DFT results

amorphous In-Ga-Zn oxide (In:Ga:Zn = 10:1:1), In atom (bonded to 5 O; 2.62 Å from the defect) at interstitial H (charge +1; as a hydroxyl; nearest metals In at 2.6 Å, In at 2.6 Å, In at 3.0 Å, In at 3.1 Å and In at 3.2 Å) by HSE06 on r²SCAN geometries (remark: such values missed their lab check, which had only other elements; a learned potential made the glass; includes a lasting rearrangement of the glass) → C_Q(¹¹⁵In) 213 MHz
Cu [Fm-3m, #225], Cu divacancy by PBEsol (remark: the same calculation in r2SCAN missed its lab check on diffusion in compounds, but not in pure metals) → migration barrier E_m 0.50 eV, activation energy of diffusion, formation plus migration 2.96 eV
wurtzite GaN, F–F complex (F_i–F_N), defect charge of +1 by r²SCAN (remark: such values missed their lab check, which had only other elements) → defect-induced change in the 2p binding energy of one gallium atom 2.1 Å from the center of the defect (initial-state model, relative to the perfect crystal) 0.82 eV, initial-state Ga 2p BE shift vs. pristine bulk (one atom at 2.3 Å from the defect center, lower-valued of 2 distinct environments there) 0.82 eV, initial-state Ga 2p core-level binding energy shift relative to the pristine crystal for an atom 2.3 Å from the defect center (higher value of 2 inequivalent site types at that distance) 0.90 eV, defect-induced change in the 2p binding energy of one gallium atom 2.5 Å from the center of the defect (initial-state model, relative to the perfect crystal) 0.78 eV, defect-induced change in the 2p binding energy of one gallium atom 3.2 Å from the center of the defect (initial-state model, relative to the perfect crystal) 0.48 eV, defect-induced change in the 2p binding energy of one gallium atom 3.7 Å from the center of the defect (initial-state model, relative to the perfect crystal) 0.33 eV
clean (001) surface of silicon with 2×1 periodicity, reaction SiH3Cl(g) → SiH2Cl* + H* (dissociative adsorption) at neighbouring atoms of two dimers in one row (bare Ge and bare Ge), surface cell area 2.36 nm² by rev-vdW-DF2//r²SCAN+rVV10 (remark: not checked against measurements; a state with two lone dangling bonds may have a lower, spin-polarized form) → reaction energy relative to the separated reactants -1.06 eV
rearranged form of amorphous SiO2 with OH, recoil ejection of OH from the surface, 1.45 nm² cell, 0 K, one simulation of a 7.304 eV kick along the outward normal to the whole OH unit, which is anchored by 1 O-Si bond and whose O sits 0.31 Å below the top atom by r²SCAN molecular dynamics (remark: a learned potential made the glass) → pull-back force on OH at 6.19 fs 4.80 eV/Å, pull-back force on OH at 13.68 fs 3.95 eV/Å, pull-back force on OH at 22.63 fs 2.29 eV/Å, pull-back force on OH at 36.13 fs 0.95 eV/Å, pull-back force on OH at 54.13 fs 0.40 eV/Å
coincidence interface of Mo(110) with Si-terminated 3C-SiC(111), 6:5 surface unit cells, twist angle 19.5°, in-plane strain in SiC of 2.3% and 0.2% by PBEsol (remark: the same calculation in r2SCAN missed its lab check; an idealized interface; its electronic or magnetic state is unsure) → W_ad 4.23 J/m², interfacial work of separation, each face keeping its own interfacial atoms 4.69 J/m²
TMA adsorbed on F-terminated Si(111) with one F per outermost Si atom, non-dissociative adsorption, θ = 0.87 nm⁻² by r²SCAN+rVV10 (remark: not checked against measurements; an idealized termination; counts from the monomer, though the vapour can be largely dimers) → adsorption energy (negative if bound) -0.38 eV
(100) boundary between ferroelectric domains with polarizations 180° apart in tetragonal BaTiO3, -1% biaxial strain, ⊥ P_s by PBEsol (remark: not checked against measurements) → domain-wall energy 14.5 mJ/m², domain-wall migration barrier per unit area 51.0 mJ/m², ΔP (across the wall) 80.4 μC/cm²
gaseous WO2Cl2, 10 Pa partial pressure, N2 buffer gas at 100 Pa by CCSD(T)//PBE0-D3(BJ) (remark: not checked against measurements) → log10 of the equilibrium fraction of formula units present as monomers at 100 °C 0.0, log10 of the equilibrium fraction of formula units present as monomers at 200 °C 0.0, log10 of the equilibrium fraction of formula units present as monomers at 300 °C 0.0, log10 of the equilibrium fraction of formula units present as monomers at 400 °C 0.0
the aqueous conversion of [Sb(C5H7O2)(OH)2] (seesaw, singlet, ligand bound by 2 carbonyl O) to [Sb(C5H8O2)(OH)3] (seesaw, singlet, ligand bound by 1 carbonyl O, protonated at carbonyl O), balanced by liquid water; ligand, in any protonation state: acetylacetonate by LC-ωPBE-D3(BJ)/SMD//B3LYP-D4 with no outer waters (remark: not checked against measurements) → standard-state Gibbs free energy change (25 °C) 13.6 kJ/mol
zinc-blende ZnTe, W in an interstitial position (W_i), using elemental reference phases for the atomic chemical potentials by HSE06 (remark: a lower state may be missing; a hybrid suits this metal reservoir poorly; not checked against measurements) → formation energy with the Fermi level at midgap 5.48 eV, most stable charge state with the Fermi level at midgap 1 e, ΔE_f(q = +3) with the Fermi energy at the VBM 3.16 eV, ΔE_f(q = +2) with the Fermi energy at the VBM 3.44 eV, ΔE_f(q = +1) with the Fermi energy at the VBM 4.32 eV, ΔE_f(q = 0) with the Fermi energy at the VBM 5.78 eV
wurtzite AlN carrying Si on the cation sublattice at 8.33% site occupancy and C on the anion sublattice at 8.33% site occupancy, fully relaxed, single Al44Si4C4N44 SQS by r²SCAN+rVV10 → density (ρ) 3.274 g cm⁻³, ω_eff,⊥ of the polar phonons (⊥ c) 683 cm-1, effective polar phonon frequency (∥ c) 620 cm-1
gas-phase reaction Ta(OMe)5 → TaH(OMe)4 + HCHO by PBE0-D3(BJ) → modulus of the imaginary harmonic frequency of the transition structure 269 cm-1, interatomic distance between carbon and hydrogen in the transition state, for the bond that breaks 2.327 Å, interatomic distance between tantalum and oxygen in the transition state, for the bond that breaks 2.492 Å, d(Ta-H) of the forming bond in the transition state 1.834 Å
vapor-phase H2O addition to MoO2I2 producing MoO(OH)2I2 by ωB97X-D3(BJ) → S(TS) − S(separated reactants) at 298 K and 1 bar on the singlet spin surface -152.3 J/(mol K), zero-point energy of the singlet transition state relative to the separated reactants -0.6 kJ/mol
N occupying the oxygen site in amorphous 2:3:1 In-Ga-Zn oxide, on O site, pre-defect bond distances to Ga/In/In = 1.83/2.01/2.33 Å by HSE06 (relaxed in HSE06) (remark: a learned potential made the glass; not checked against measurements, and a related check on crystals missed; the RPA puts such levels lower in energy; one site in one model) → charge-state transition level (+1/−1) under the CBM 1.18 eV
amorphous InGaZnO4 (cooled at 270 K/ps), O atom (bonded to 1 In, 1 Ga and 2 Zn; 3.67 Å from the defect) at an O vacancy (charge 0; the missing O was bonded to 2 In and 1 Ga; nearest metals Ga at 1.6 Å, In at 1.7 Å, In at 2.5 Å, In at 3.5 Å and In at 3.5 Å) by LAK on r²SCAN geometries (remark: such values missed their lab check; a learned potential made the glass) → C_Q(¹⁷O) -1.83 MHz
the gas-phase dissociation TiOCl → TiO + Cl by ωB97M-V//ωB97X-D3(BJ) (remark: not checked against measurements) → 0 K bond dissociation energy 4.70 eV
a single Mo adatom on one layer of pseudomorphic Ru on Ta(110) by RPBE (remark: the same calculation in r2SCAN+rVV10 missed its lab check on metal adatoms; the adatom is metastable, as it's lower once it enters or rearranges the surface; the clean slab's structure differs between functionals; the added element's arrangement is assumed) → E_ad, free-atom reference (negative for exothermic adsorption) -4.961 eV
thermal ALD cycle [RhCl(PF3)2]2/purge/(CH3)3CNH2/purge for Rh growth on Rh(111), doses: 10 Pa for 2 s then 100 Pa for 10 s, with 5 s purges by a mean-field microkinetic model on rev-vdW-DF2 (worse than guessing on published processes) (remark: this model missed its lab check; no growth of Rh, with solid C favoured; that may be false, as this functional puts deposition too far uphill; not yet steady) → net per-cycle Rh growth at 400 °C 0.083 atoms/nm²
gaseous FNO, name: nitrosyl fluoride by binary-encounter-Bethe (BEB) theory on Hartree-Fock orbitals with an ωB97M-V threshold (remark: not checked against measurements) → σ_ion (total, electron impact, 15 eV) 0.0782 Å², σ_ion (total, electron impact, 20 eV) 0.391 Å², σ_ion (total, electron impact, 30 eV) 1.43 Å², σ_ion (total, electron impact, 50 eV) 2.73 Å², σ_ion (total, electron impact, 70 eV) 3.31 Å², σ_ion (total, electron impact, 100 eV) 3.60 Å²
Zr on W's site beside O on Se's site in free-standing monolayer 2H-WSe2 by r²SCAN+rVV10 + SOC (remark: such values missed their lab check) → charge-state transition level (0/−1) referenced to the VBM 0.37 eV, charge-state transition level (0/−1) under the CBM 1.04 eV, defect level ε(0/-1) with respect to the vacuum level -4.72 eV, charge-state transition level (−1/−2) referenced to the VBM 1.31 eV, charge-state transition level (−1/−2) under the CBM 0.10 eV, defect level ε(-1/-2) with respect to the vacuum level -3.78 eV
CH3N(CH3)CH2CHN(CH2)CH2 on the Si-terminated (111) surface of NiSi2 by r²SCAN+rVV10//rev-vdW-DF2 (remark: the same calculation in rev-vdW-DF2 missed its lab check) → E_f [CH4(g)/NH3(g)/H2(g) reference] 5.85 eV
a-InGaZnO (In:Ga:Zn = 3:1:2), Zn atom (bonded to 4 O at 1.96 to 2.08 Å), quenched, defect-free, sample ID 1 by HSE06 on r²SCAN geometries (remark: such values missed their lab check; a learned potential made the glass) → C_Q (e²qQ/h) of ⁶⁷Zn 19.6 MHz
the reaction N(CH3)2* → CH3NCH2* + H* on Co/Si-terminated CoSi(100) by harmonic transition-state theory on RPBE//rev-vdW-DF2 → log₁₀ of the forward rate constant k_f (s⁻¹) at 200 °C 4.3, log₁₀ of the forward rate constant k_f (s⁻¹) at 300 °C 5.8, log₁₀ of the forward rate constant k_f (s⁻¹) at 400 °C 6.9, base-10 logarithm of the per-site reverse rate constant in s⁻¹ at 300 °C and unit coverages 8.3